Computed values

r²SCAN run on wurtzite GaN, point defect Hf_Ga finished: shortest Hf–N separation, defect charge +1 = 2.03 Å, Hf displacement from the ideal lattice site, charge state +1 = 0.04 Å
r²SCAN run on amorphous Ga2O3, Ga atom (bonded to 4 O; 3.77 Å from the defect) at interstitial H (charge -1; as H on metal; nearest metals Ga at 1.6 Å, Ga at 2.5 Å, Ga at 2.6 Å, Ga at 2.8 Å and Ga at 3.7 Å) (remark: such values missed their lab check; a learned potential made the glass; usually not the lowest form at this charge; includes a lasting rearrangement of the glass) finished: NQCC C_Q for Ga-71 = -12.8 MHz, η (EFG) = 0.54
HSE06 on r²SCAN+rVV10 geometries run on antipolar orthorhombic (Pbca) Hf0.5Zr0.5O2 with Ca on 3.12% of the cation sites and compensating vacancies on 1.56% of the O sites, clamped to the polar phase's (111) plane at 0% biaxial strain, in its own lowest orientation, one quasi-random Zr16Hf15CaO63 cell (remark: not checked against measurements) finished: ΔE_HOMO relative to the polar Pca2_1 film, aligned at the anions = -0.11 eV, CBO with respect to the polar Pca21 film, aligned at the anions = 0.20 eV
r²SCAN+rVV10 run on clean Si(001)-2×1, band of the symmetric Si-H stretch of SiH2 bonded to Si (one mode per cell) at the reacting site after the step Si2H6(g) → Si2H5* + H* (at the two atoms of one dimer (bare Si and bare Si)), 2.4 nm² cell (remark: the product may have lower forms) finished: band position (harmonic approximation) = 2187 cm⁻¹, 0→1 transition wavenumber (Morse oscillator estimate) = 2103 cm⁻¹, harmonic frequency of the deuterated isotopologue (D replacing H) = 1566 cm⁻¹
rev-vdW-DF2 run on Cu(111) with adsorbed SiH₃CH₃ finished: vibrational zero-point energy change accompanying adsorption = -0.03 eV, net Bader charge of the adsorbate = -0.01 e, adsorption-induced work function shift Δφ for a surface area of 0.9 nm² per adsorbate = -0.59 eV, largest harmonic frequency of the adsorbed species = 3025 cm⁻¹
G₀W₀@r²SCAN + r²SCAN relaxation energies run on baddeleyite (ZrO₂), point defect W_Zr (remark: spin-orbit coupling matters here, and is left out; less sure for a partly filled d or f shell; the host's gap may be too narrow; not converged with the cell's size; not checked against measurements) finished: transition level ε(+1/+2) measured from the VBM = 2.93 eV
r²SCAN+rVV10 run on TiCl₄ on AlN(0001), top Al atoms three-quarters OH-terminated and one-quarter H₂O-terminated, coverage 1.00 per nm², intact (remark: the slab has an unscreened polarization field; the surface is metastable, as it has a lower form; a bond of the surface opens) finished: E_def(surface) = 0.64 eV, adsorbate distortion energy = 0.87 eV, interaction term of the adsorption energy, with adsorbate and surface in their deformed geometries = -2.01 eV, adsorption energy contribution from nonlocal vdW correlation = -0.41 eV, change in vibrational zero-point energy (ZPE) due to adsorption = 0.03 eV, highest adsorbate harmonic frequency = 466 cm⁻¹
B2GP-PLYP-D3(BJ)//ωB97X-D3(BJ) run on gaseous FeCpH(CO), name: carbonyl(cyclopentadienyl)hydridoiron (remark: not checked against measurements) finished: first adiabatic ionization energy (cation relaxes to a rearranged structure) = 6.91 eV